Q: What does vdW-DF give for V3ReS6Se2 [P3m1] (on the lattice of Mo3ReS6Se2)?
A: The net spin moment is 0.19 μB/atom.

Task: estimate the GGA-PBEsol result for Cr1 N3 Ti1 Zr1 [#156] (remark: not the ground state).
Answer: net spin moment 0.32 μB/atom

Task: estimate the PBE+U result for Cu1 Mn1 O8 P2 [#11].
Answer: net spin moment 0.31 μB/atom

Task: estimate the GGA-PBE result for FeNiO3 [R-3] (+1% biaxial strain in the (10-10) plane).
Answer: net spin moment 0.00 μB/atom

Task: estimate the AM05 result for Bi1 Mn1 O6 Sr2 [#225].
Answer: net spin moment 0.34 μB/atom

Q: What does DFT-LDA give for cubic perovskite SrVO3 (remark: doubtful)?
A: The net spin moment is 0.03 μB/atom.

Task: estimate the GGA-PBE result for Cd1 Co1 O2 [#47].
Answer: net spin moment 0.00 μB/atom

Task: estimate the rVV10 result for Cr2 N5 Ti3 [#12] (-0.8% biaxial strain in the (010) plane).
Answer: net spin moment 0.37 μB/atom

Q: What does GGA-PBEsol give for Mo1 Se8 V3 [#12] (-2.4% biaxial strain in the (001) plane, other dimensions held)?
A: The net spin moment is 0.24 μB/atom.

Task: estimate the LAK result for HfCr [P-6m2].
Answer: net spin moment 1.21 μB/atom

Task: estimate the PW91 result for Ba2 La2 Mn1 O6 [#139] (-1.5% uniaxial strain along [110]).
Answer: net spin moment 0.37 μB/atom

Task: estimate the DFT-LDA result for Al1 Cu1 Ni1 Ti1 [#99].
Answer: net spin moment 0.00 μB/atom